BH₂(a) → BH(a) + H(a) on the Mo(111) facet / optB88-vdW//rev-vdW-DF2 (remark: not checked against measurements) / reaction energy (each species adsorbed separately) 0.12 eV
splitting of surface-bound CO₂ into surface-bound CO and one oxygen adatom on the (001) face of beta-Mo₂N terminated by molybdenum and nitrogen / RPBE//rev-vdW-DF2 (remark: not checked against measurements) / reaction energy (each species adsorbed separately) -0.19 eV
decomposition IrH* ⟶ Ir* + H* over Al/Ir-terminated IrAl(110) / r2SCAN+rVV10//rev-vdW-DF2 (remark: this method puts whole depositions too far uphill) / reaction energy (each species adsorbed separately) -0.11 eV
Cu (111), bare, reaction RuO4 → RuO3* + O* at a full inhibitor layer of methanethiol (bound by MeSH → CH3S* + ½ H2; 6.1 per nm²), less one molecule per cell,, in-plane cell area 1.48 nm² / optB88-vdW//r2SCAN+rVV10 (remark: not checked against measurements; the inhibitors move aside, over an unknown barrier) / reaction energy (from the separated reactants to the adsorbed products) -1.45 eV
W (110), bare, reaction LaCp3 → C15H14La* + H* (by C-H scission; LaCp3 = tris(cyclopentadienyl)lanthanum), in-plane cell area 1.13 nm² / r2SCAN+rVV10 (remark: not checked against measurements) / reaction energy (from the separated reactants to the adsorbed products, with the surface annealed) -4.76 eV
elementary step SiF₂CH₃* → SiFCH₃* + F* at the Co/Si-terminated (100) surface of CoSi / RPBE//rev-vdW-DF2 (remark: not checked against measurements) / reaction energy (each species adsorbed separately) 0.47 eV
bare C54-TiSi₂(001) slab, reaction Hf(NMe2)4 → C8H23HfN4* + H* (by C-H scission; Hf(NMe2)4 = tetrakis(dimethylamido)hafnium) at a full inhibitor layer of acetylacetone (enol) (bound by Hacac → C5H7O2* + H*; 2.6 per nm²), in-plane cell area 1.57 nm² / r2SCAN+rVV10 (remark: not checked against measurements; other bonds change too; the slab has a lower form) / reaction energy (from the separated reactants to the adsorbed products) -0.41 eV
Ti(C₂H₅)Br₃* dissociation to TiBr₃* + C₂H₅* on Al₃Ti(110)-Al / optB88-vdW//rev-vdW-DF2 (remark: this method puts whole depositions too far uphill; the program warned about an electronic state) / reaction energy (each species adsorbed separately) 0.20 eV
reaction AlH2(CH3CH(CH3)O)* → AlH2* + CH3CH(CH3)O* on Al-terminated γ-TiAl(110) / rev-vdW-DF2 (remark: this method puts whole depositions too far uphill) / reaction energy (each species adsorbed separately) 0.31 eV
otherwise H-covered 4H-SiC(11-20), reaction BH3(g) → BH2* + H* (dissociative adsorption; BH2 goes to the C atom and H to the Si atom) at two bonded surface atoms (bare Si and bare C), 1.07 nm² cell / HSE06-D3(BJ)//r2SCAN+rVV10 (remark: not checked against measurements) / reaction energy (from the separated reactants to the product) -3.30 eV
step c-[CH(SiCl₃)CHCHCHCH](ad) → c-[CH(SiCl₂)CHCHCHCH](ad) + Cl(ad) on the Si-terminated (011) facet of PtSi (b < a < c) / rev-vdW-DF2 (remark: not checked against measurements) / reaction energy (each species adsorbed separately) -1.00 eV
CH₂NC* dissociation into CH₂* and CN* on the Al/Rh-terminated RhAl(110) surface / optB88-vdW//rev-vdW-DF2 (remark: not checked against measurements) / reaction energy (each species adsorbed separately) -0.05 eV
α-Al₂O₃(0001), hydroxylated, 15.3 bridging OH groups/nm², reaction O-H* + O-GaEt2* → (O)2GaEt* + C2H6 (later ligand exchange; following O-H* + GaEt3 → O-GaEt2* + C2H6; the grafted Ga is bonded to one O and one OH of the surface), in-plane supercell area 1.37 nm² / rev-vdW-DF2//r2SCAN+rVV10 (remark: not checked against measurements) / reaction energy (to the separated products) -0.34 eV / reaction energy (to the separated products, at the best site found) -0.77 eV / reaction energy (to the adsorbed products, before desorption) -0.61 eV / desorption energy of the gaseous product 0.28 eV
*SiH₂N(C(CH₃)(NCH₃))(CH₃) → *SiHN(C(CH₃)(NCH₃))(CH₃) + *H on RuSi(110) (CsCl type, Ru/Si-term.) / rev-vdW-DF2 (remark: not checked against measurements) / reaction energy (each species adsorbed separately) 0.17 eV
amorphous SiO₂ with 4.1 OH/nm², reaction O-H* + Ru(dmpd)2 → O-Ru(dmpd)* + Hdmpd (Ru(dmpd)2 = bis(2,4-dimethylpentadienyl)ruthenium) at a full inhibitor layer of bis(dimethylamino)dimethylsilane (bound by SiMe2(NMe2)2 + H* → SiC4H12N* + C2H7N; 2.1 per nm²), in-plane cell area 1.45 nm² / rev-vdW-DF2//r2SCAN+rVV10 (remark: not checked against measurements; one patch of a glass that a learned potential made; the slab has a lower form) / reaction energy (from the separated reactants to the adsorbed products) 0.85 eV
amorphous phase of Al₂SiO₅, reaction Si-O + H2O → Si-OH + H-O of one molecule with one Si-O bond, at a typical Si–O–Si linkage of 137°, breaking bond 1.6 Å, target Si bonded to 4 O, leaving O to 2 Si / r2SCAN+rVV10 (remark: this method missed its lab check on reaction energies; a learned potential made the glass; other bonds change too; the search is unsure in glasses with a metal; the attacked bond doesn't fully break) / reaction energy (from the free gas and the empty glass, negative if favourable) 0.74 eV
amorphous TiO2 with 4.1 OH per nm², reaction O-H* + HfCpCl3 → O-HfCl3* + CpH (HfCpCl3 = trichloro(cyclopentadienyl)hafnium), 1.46 nm² cell / rev-vdW-DF2//r2SCAN+rVV10 (remark: not checked against measurements; one patch of a glass that a learned potential made) / reaction energy (from the separated reactants to the adsorbed products) -0.90 eV / reaction energy (from the separated reactants to the separated products) -0.42 eV / desorption energy of the gaseous product 0.48 eV
Ru (0001), bare, reaction RuO4 → RuO3* + O* at a full inhibitor layer of thiophene (bound by thiophene → C4H4S*; 2.5 per nm²), in-plane cell area 1.57 nm² / rev-vdW-DF2//r2SCAN+rVV10 (remark: not checked against measurements; other bonds change too) / reaction energy (from the separated reactants to the adsorbed products) -2.93 eV
splitting of CH₃OH* into co-products CH₃* and OH* on the (211) face of iridium / optB88-vdW//rev-vdW-DF2 (remark: not checked against measurements) / reaction energy (each species adsorbed separately) -1.12 eV
elementary step SiH₂F* → SiH₂* + F* at the Si/Ti-terminated (0001) surface of Ti₅Si₃ / r2SCAN+rVV10//rev-vdW-DF2 (remark: not checked against measurements; run without spin, with rev-vdW-DF2's change with spin added; the program warned about an electronic state) / reaction energy (each species adsorbed separately) -0.79 eV
Si(001)-(2×1) with all other surface sites capped by H, reaction SnH3* → SnH* + H2(g) (elimination from an adsorbed fragment; the group's H leaves with one of its own H atoms) at the two atoms of one dimer (Ge-SnH3 and Ge-H), in-plane supercell area 2.36 nm² / ωB97M-V//r2SCAN+rVV10 (remark: not checked against measurements; the surface rearranged as it relaxed) / reaction energy (to the separated products) 0.78 eV / reaction energy (to the adsorbed products, before desorption) 0.61 eV / desorption energy of the gaseous product 0.17 eV
MoO₂I_ads → MoO₂_ads + I_ads on silicon-terminated Mo₃Si(110) / r2SCAN+rVV10//rev-vdW-DF2 (remark: this method puts whole depositions too far uphill) / reaction energy (each species adsorbed separately) 0.06 eV
CH₂CH_ads → CH₂C_ads + H_ads on silicon-terminated Mo₅Si₃(110) / r2SCAN+rVV10//rev-vdW-DF2 (remark: not checked against measurements) / reaction energy (each species adsorbed separately) -0.33 eV
CH₃CH(CH₃)NCHCNCH(CH₃)CH₃* dissociation to CH₃CH(CH₃)NCHC* + CH₃CH(CH₃)N* on CoSi₂(111)-Si / rev-vdW-DF2 (remark: not checked against measurements) / reaction energy (each species adsorbed separately) 0.50 eV